- Sc4SbTe3S (No. 8): r²SCAN average DOS within approximately ±0.2 eV of the Fermi level 0.298 states/eV per atom
- TiCoPtAl (No. 216): BLYP average DOS within approximately ±0.2 eV of the Fermi level 0.748 states/eV per atom, average band velocity magnitude at E_F 2.175 10⁵ m/s, degree of spin polarisation around E_F -10.29 %, largest local magnetic moment (spin contribution) 1.326 Bohr magnetons
- Ag4Cu3Al (No. 139), under uniaxial strain of +3.6% in the [001] direction: r²SCAN average DOS within approximately ±0.2 eV of the Fermi level 0.274 states/eV per atom, strain energy per atom 3.431 meV per atom, longitudinal stress in uniaxial tension (+) or compression (−) 1.980 GPa
- Zr2Mn3Al (No. 166), under an applied pressure of 5 GPa: GGA-PBEsol average DOS within approximately ±0.2 eV of the Fermi level 0.992 states/eV per atom